First-principles data

monoclinic Ti2Pt6Cu3Ag (#8) by EAM (force field) (remark: doubtful: it relaxed to a cell whose proportions differ from the given one's by over 8%) => vt (polycrystal) 1.998 km/s, θD from the mean sound velocity 275.9 K
MgSbAs (Cmc21) by PET-OMAD-S (machine-learned potential) => vt (polycrystal) 2.170 km/s, θD from the mean sound velocity 248.1 K
Co4Ni5Pt (Amm2) by PET-OMat-S (machine-learned potential) => vt (polycrystal) 2.990 km/s, θD from the mean sound velocity 441.7 K
SnGe4CSi2 (P1) by r²SCAN => vt (polycrystal) 3.607 km/s, θD from the mean sound velocity 438.2 K
Cu3IrIn8 (Pm-3m) by PBEsol (remark: doubtful) => vt (polycrystal) 2.003 km/s, θD from the mean sound velocity 243.1 K
CaMg3Nb2N6 (P1) by r²SCAN => vt (polycrystal) 3.969 km/s, θD from the mean sound velocity 560.8 K
BeZn3TeS3 (R3m) by PET-MAD-S 1.6 (machine-learned potential) => vt (polycrystal) 2.865 km/s, θD from the mean sound velocity 348.8 K
monoclinic BaSr5Pd4Cd4 (#5) by PET-OMat-S (machine-learned potential) => vt (polycrystal) 1.543 km/s, θD from the mean sound velocity 164.6 K
tetragonal Zr8Ni2AlGa (#89) by MACE-MPA-0 (machine-learned potential) => vt (polycrystal) 2.284 km/s, θD from the mean sound velocity 283.5 K
Cd4ZrTiO8 (P2221) by MACE-MPA-0 (machine-learned potential) => vt (polycrystal) 2.545 km/s, θD from the mean sound velocity 352.5 K
orthorhombic Rb2CdFCl3 (#71) by PBEsol => vt (polycrystal) 1.689 km/s, θD from the mean sound velocity 187.8 K
Mn6Fe3Co2Ge (Cmmm) by PET-OMat-S (machine-learned potential) => vt (polycrystal) 3.222 km/s, θD from the mean sound velocity 467.9 K
triclinic Ga2Al2S2Te3Se (#1) by r²SCAN => vt (polycrystal) 2.133 km/s, θD from the mean sound velocity 231.1 K
tetragonal Y4InSe2S (#139) by PBEsol => vt (polycrystal) 2.736 km/s, θD from the mean sound velocity 314.9 K
monoclinic Hg2MgZn3SSe5 (#8) by PET-OMAD-S (machine-learned potential) => vt (polycrystal) 1.819 km/s, θD from the mean sound velocity 209.7 K
Cs2KRbTe2Se4 (Cm) by PET-OMAD-S (machine-learned potential) => vt (polycrystal) 1.511 km/s, θD from the mean sound velocity 153.6 K
Tl8S2TeSe (P-1) by PET-MAD-S 1.6 (machine-learned potential) => vt (polycrystal) 1.064 km/s, θD from the mean sound velocity 110.0 K
tetragonal VPt7 (#139) by PBEsol => vt (polycrystal) 2.202 km/s, θD from the mean sound velocity 300.5 K
orthorhombic SrCaPt2Al6 (#38) by r²SCAN => vt (polycrystal) 2.608 km/s, θD from the mean sound velocity 318.4 K
monoclinic Bi2Sb2As3P (#8) by MACE-MPA-0 (machine-learned potential) => vt (polycrystal) 1.478 km/s, θD from the mean sound velocity 162.7 K
AgZnPSO3 (P1) by PBEsol => vt (polycrystal) 2.024 km/s, θD from the mean sound velocity 271.0 K
V3Ru2Fe2 (R-3m) by PBEsol => vt (polycrystal) 3.157 km/s, θD from the mean sound velocity 455.2 K
monoclinic Mg6Se4TeS (#8) by r²SCAN => vt (polycrystal) 2.341 km/s, θD from the mean sound velocity 261.9 K
monoclinic Cd2Hg2ZnSe4S (#8) by Stillinger-Weber (force field) => vt (polycrystal) 2.019 km/s, θD from the mean sound velocity 226.2 K
Mg2MoWN4 (C2/m) by SevenNet-0 (machine-learned potential) => vt (polycrystal) 3.037 km/s, θD from the mean sound velocity 475.1 K
monoclinic Cs4AcY3Te8 (#12) by MACE-MPA-0 (machine-learned potential) => vt (polycrystal) 1.707 km/s, θD from the mean sound velocity 162.6 K
monoclinic Ba3Cu6Si2Ge (#12) by SevenNet-l3i5 (machine-learned potential) => vt (polycrystal) 1.939 km/s, θD from the mean sound velocity 231.2 K
monoclinic Nb3MoCo4Si4 (#6) by PET-OMat-S (machine-learned potential) => vt (polycrystal) 3.967 km/s, θD from the mean sound velocity 555.0 K
cubic SrYPb6 (#225) by optB88-vdW => vt (polycrystal) 1.188 km/s, θD from the mean sound velocity 126.9 K
triclinic Ag2InGaSeTe3 (#1) by MACE-MPA-0 (machine-learned potential) => vt (polycrystal) 1.527 km/s, θD from the mean sound velocity 161.2 K
ZnAlGaSiAs4 (I-4) by SevenNet-0+D3(BJ) (machine-learned potential) => vt (polycrystal) 2.301 km/s, θD from the mean sound velocity 273.5 K
orthorhombic RbKMg2BiSb (#44) by PET-OMAD-S (machine-learned potential) => vt (polycrystal) 1.722 km/s, θD from the mean sound velocity 177.2 K